an interstitial O2 molecule in amorphous InGaZnO4, at a site beside a void where it rests at charge 0 as a triplet O2 molecule, with O bonded to no metal, and O bonded to no metal, Fermi level at the conduction band minimum, against O2 gas
functional: r2SCAN
remark: a learned potential made the glass; not checked against measurements, and a related check on crystals missed; without dispersion; one site in one model
defect formation energy, q = -1: 0.05 eV
defect formation energy, q = -2: -0.05 eV

H* on Ru(0001) with 15.7 pre-adsorbed Si* per nm², 1.59 nm² cell
functional: optB88-vdW//rev-vdW-DF2
remark: the same calculation in rev-vdW-DF2 missed its lab check on clean surfaces; the search may have missed a lower arrangement of the layer
formation energy E_f with respect to gaseous H2: -0.35 eV

adsorbed CHOH on Mo(110) with preadsorbed O at 10.7 atoms/nm², 1.12 nm² cell
functional: optB88-vdW//rev-vdW-DF2
remark: the same calculation in rev-vdW-DF2 missed its lab check on clean surfaces; the layer has a lower arrangement that the search missed
formation energy taking CH4(g), H2O(g) and H2(g) as reference states: 1.20 eV

cyclo-C(CH2CH3)(O)CCCHCH adsorbed on Rh(211)
functional: r2SCAN+rVV10//rev-vdW-DF2
remark: the same calculation in rev-vdW-DF2 missed its lab check; the slab's lower magnetic state isn't used
formation energy taking CH4(g), H2O(g) and H2(g) as reference states: 7.22 eV